DFT results

When Ca on Hf's site in monoclinic HfO2 in P21/c (charge -2, no free-carrier scattering, averaged over directions) is calculated with r2SCAN + T-matrix and Boltzmann transport (remark: this method missed its lab check on dopants that give free carriers; the defect's scattering is probably a little low; the host's anharmonic force constants fit less well than usual), the n_defect for a 10% reduction in κ_L at 300 K is 8.2e+19 cm⁻³.
When Na at the Al position in AlN (charge -2, no free-carrier scattering, averaged over directions) is calculated with PBEsol (partly with r2SCAN force constants) + T-matrix and Boltzmann transport (remark: the same calculation in r2SCAN missed its lab check on dopants that give free carriers; the defect's scattering is probably a little low), the n_defect for a 10% reduction in κ_L at 300 K is 7.1e+18 cm⁻³ and the n_defect for a 50% reduction in κ_L at 300 K is 1e+20 cm⁻³.
We ran PBEsol (partly with r2SCAN force constants) + T-matrix and Boltzmann transport on Ti on Al's site in zinc-blende AlAs in F-43m (charge +1, no free-carrier scattering) (remark: the same calculation in r2SCAN missed its lab check on dopants that give free carriers; the defect's scattering is probably a little low) and found that its n_defect for a 10% reduction in κ_L at 300 K is 6.8e+18 cm⁻³ and its n_defect for a 50% reduction in κ_L at 300 K is 8.9e+19 cm⁻³.
When Cl on C's site in 3C-SiC in F-43m (charge +3, no free-carrier scattering) is calculated with HSE06 (partly with r2SCAN force constants) + T-matrix and Boltzmann transport (remark: the same calculation in r2SCAN missed its lab check on dopants that give free carriers; the defect's scattering is probably a little low; may not be converged in the phonon mesh; from a small supercell, whose images affect the defect strongly), the n_defect for a 10% reduction in κ_L at 300 K is 4.7e+18 cm⁻³ and the n_defect for a 50% reduction in κ_L at 300 K is 9.3e+19 cm⁻³.
When Ru at the B position in cubic BAs in F-43m, #216 (charge +1, no free-carrier scattering) is calculated with HSE06 (partly with r2SCAN force constants) + T-matrix and Boltzmann transport (remark: the same calculation in r2SCAN missed its lab check on dopants that give free carriers; from a small supercell, whose images affect the defect strongly), the n_defect for a 10% reduction in κ_L at 300 K is 4.9e+17 cm⁻³ and the n_defect for a 50% reduction in κ_L at 300 K is 5.4e+18 cm⁻³.
We ran HSE06 (partly with r2SCAN force constants) + T-matrix and Boltzmann transport on C at the O position in monoclinic Ga2O3 (threefold (two tetrahedral Ga neighbors) O site, neutral, C relaxed off the site, averaged over directions) (remark: the same calculation in r2SCAN missed its lab check) and found that its n_defect for a 10% reduction in κ_L at 300 K is 1e+20 cm⁻³.
We ran r2SCAN + T-matrix and Boltzmann transport on Mg in an interstitial position in zinc blende GeSi (ordered model, charge +2, no free-carrier scattering) (remark: this method missed its lab check on dopants that give free carriers; the real, disordered material conducts heat much less well) and found that its n_defect for a 10% reduction in κ_L at 300 K is 1.7e+19 cm⁻³ and its n_defect for a 50% reduction in κ_L at 300 K is 2.7e+20 cm⁻³.
When B on Ga's site in wurtzite GaN in P63mc (neutral, averaged over directions) is calculated with r2SCAN + T-matrix and Boltzmann transport (remark: this method missed its lab check), the n_defect for a 10% reduction in κ_L at 300 K is 1.3e+19 cm⁻³ and the n_defect for a 50% reduction in κ_L at 300 K is 2.3e+20 cm⁻³.
When interstitial H in monoclinic ZrO2 in P21/c (charge +1, no free-carrier scattering, averaged over directions) is calculated with PBEsol (partly with r2SCAN force constants) + T-matrix and Boltzmann transport (remark: the same calculation in r2SCAN missed its lab check on dopants that give free carriers; the defect's scattering is probably a little low; the host's anharmonic force constants fit less well than usual), the n_defect for a 10% reduction in κ_L at 300 K is 3.1e+20 cm⁻³.
We ran HSE06 (partly with r2SCAN force constants) + T-matrix and Boltzmann transport on Sb on Ga's site in ZnInGaO4 in R3m (ordered model, charge +2, no free-carrier scattering, averaged over directions) (remark: the same calculation in r2SCAN missed its lab check on dopants that give free carriers; the defect's scattering is probably a little low; the real, disordered material conducts heat much less well) and found that its n_defect for a 10% reduction in κ_L at 300 K is 8.3e+19 cm⁻³.
When H in an interstitial position in MgO (charge +1, no free-carrier scattering) is calculated with HSE06 (partly with r2SCAN force constants) + T-matrix and Boltzmann transport (remark: the same calculation in r2SCAN missed its lab check on dopants that give free carriers; the defect's scattering is probably a little low), the n_defect for a 10% reduction in κ_L at 300 K is 3.9e+19 cm⁻³ and the n_defect for a 50% reduction in κ_L at 300 K is 5.7e+20 cm⁻³.
When H at the P position in zinc blende BP (neutral, H relaxed off the site) is calculated with r2SCAN + T-matrix and Boltzmann transport (remark: this method missed its lab check), the n_defect for a 10% reduction in κ_L at 300 K is 2.5e+18 cm⁻³ and the n_defect for a 50% reduction in κ_L at 300 K is 3.6e+19 cm⁻³.
We ran r2SCAN + T-matrix and Boltzmann transport on Sn on In's site in zinc-blende InP in F-43m (charge +1, no free-carrier scattering) (remark: this method missed its lab check on dopants that give free carriers; the defect's scattering is probably a little low) and found that its n_defect for a 10% reduction in κ_L at 300 K is 4.7e+19 cm⁻³ and its n_defect for a 50% reduction in κ_L at 300 K is 7.5e+20 cm⁻³.
When S at the O position in ZnO (neutral, averaged over directions) is calculated with HSE06 (partly with r2SCAN force constants) + T-matrix and Boltzmann transport (remark: the same calculation in r2SCAN missed its lab check), the n_defect for a 10% reduction in κ_L at 300 K is 4.2e+19 cm⁻³ and the n_defect for a 50% reduction in κ_L at 300 K is 8.6e+20 cm⁻³.
When Ca at the Al position in α-Al2O3 in R-3c, #167 (charge -1, no free-carrier scattering, averaged over directions) is calculated with r2SCAN + T-matrix and Boltzmann transport (remark: this method missed its lab check on dopants that give free carriers; the defect's scattering is probably a little low), the n_defect for a 10% reduction in κ_L at 300 K is 3.7e+19 cm⁻³ and the n_defect for a 50% reduction in κ_L at 300 K is 7.2e+20 cm⁻³.
We ran HSE06 (partly with r2SCAN force constants) + T-matrix and Boltzmann transport on C at the Ga position in GaAs (charge +1, no free-carrier scattering) (remark: the same calculation in r2SCAN missed its lab check on dopants that give free carriers; the defect's scattering is probably a little low) and found that its n_defect for a 10% reduction in κ_L at 300 K is 1.8e+19 cm⁻³ and its n_defect for a 50% reduction in κ_L at 300 K is 3.3e+20 cm⁻³.
We ran PBEsol (partly with r2SCAN force constants) + T-matrix and Boltzmann transport on O at the Sb position in AlSb (charge -1, O relaxed off the site, no free-carrier scattering) (remark: the same calculation in r2SCAN missed its lab check on dopants that give free carriers; the defect's scattering is probably a little low) and found that its n_defect for a 10% reduction in κ_L at 300 K is 2e+18 cm⁻³ and its n_defect for a 50% reduction in κ_L at 300 K is 2.7e+19 cm⁻³.
We ran r2SCAN + T-matrix and Boltzmann transport on Zn at the Be position in alpha-BeO (charge -2, no free-carrier scattering, averaged over directions) (remark: this method missed its lab check on dopants that give free carriers; the defect's scattering is probably a little low) and found that its n_defect for a 10% reduction in κ_L at 300 K is 3.2e+18 cm⁻³ and its n_defect for a 50% reduction in κ_L at 300 K is 3.5e+19 cm⁻³.
When I at a substitutional site in Si (charge +1, no free-carrier scattering) is calculated with r2SCAN + T-matrix and Boltzmann transport (remark: this method missed its lab check on dopants that give free carriers; rough, as its electronic state depends on the k-points), the n_defect for a 10% reduction in κ_L at 300 K is 1.8e+18 cm⁻³ and the n_defect for a 50% reduction in κ_L at 300 K is 3.8e+19 cm⁻³.
We ran r2SCAN + T-matrix and Boltzmann transport on Si at the P position in zinc blende AlP (charge -1, no free-carrier scattering) (remark: this method missed its lab check on dopants that give free carriers; the defect's scattering is probably a little low; the change in the bonds probably reaches beyond the atoms calculated) and found that its n_defect for a 10% reduction in κ_L at 300 K is 6.2e+19 cm⁻³.
When F on C's site in C in Fd-3m (charge +2, 1 unpaired electron, no free-carrier scattering) is calculated with PBEsol (partly with r2SCAN force constants) + T-matrix and Boltzmann transport (remark: the same calculation in r2SCAN missed its lab check on dopants that give free carriers; leaves out scattering by the defect's spin or reorientation; from a small supercell, whose images affect the defect strongly; rough, as a distortion around the defect is nearly unstable; rough, as it relaxed to another structure than r2SCAN's; that move may be an artifact of one k-point), the n_defect for a 10% reduction in κ_L at 300 K is 2.1e+18 cm⁻³ and the n_defect for a 50% reduction in κ_L at 300 K is 2.7e+19 cm⁻³.
When Ga at the In position in InN (neutral, averaged over directions) is calculated with HSE06 (partly with r2SCAN force constants) + T-matrix and Boltzmann transport (remark: the same calculation in r2SCAN missed its lab check), the n_defect for a 10% reduction in κ_L at 300 K is 1e+19 cm⁻³ and the n_defect for a 50% reduction in κ_L at 300 K is 2.5e+20 cm⁻³.
When interstitial Si in diamond-cubic Ge in Fd-3m (charge +2, no free-carrier scattering) is calculated with HSE06 (partly with r2SCAN force constants) + T-matrix and Boltzmann transport (remark: the same calculation in r2SCAN missed its lab check on dopants that give free carriers; from a small supercell, whose images affect the defect strongly), the n_defect for a 10% reduction in κ_L at 300 K is 1.6e+19 cm⁻³ and the n_defect for a 50% reduction in κ_L at 300 K is 4.4e+20 cm⁻³.
We ran PBEsol (partly with r2SCAN force constants) + T-matrix and Boltzmann transport on P in an interstitial position in BN in F-43m, #216 (charge +3, no free-carrier scattering) (remark: the same calculation in r2SCAN missed its lab check on dopants that give free carriers; the defect's scattering is probably a little low; from a small supercell, whose images affect the defect strongly) and found that its n_defect for a 10% reduction in κ_L at 300 K is 2.8e+18 cm⁻³ and its n_defect for a 50% reduction in κ_L at 300 K is 4.1e+19 cm⁻³.